Computed values

1. Ru₂GeSb (No. 26): r2SCAN C11 249 GPa, C12 91.7 GPa, C13 123 GPa, C22 263 GPa, C23 130 GPa, C33 277 GPa